LAK with a full core hole on r²SCAN geometries predicts that the mean spectrum of 8 random O atoms in amorphous InGaZnO4 (cooled at 3 K/ps) (defect-free, quenched sample 8, 1 eV broadening, energy scale calibrated to ZnO's measured peak) (remark: not checked against measurements; a learned potential made the glass) has a peak cross-section of the O K-edge absorption (the only peak) of 0.94 Mb.

PBEsol ΔSCF on r²SCAN+rVV10 geometries predicts that a C atom (in C2H5Zn; bonded to 2 H, C and Zn) of reacted ZnEt2 (split into C2H5Zn (on N) and C2H5 (on Si)) on bare (10-10) face of beta-Si3N4 (coverage 0.76 per nm²) (remark: not checked against measurements; other products may be lower) has a core-level C 1s binding-energy shift (relative to C bonded to 2 H, C and Zn in gaseous ZnEt2) of -0.45 eV.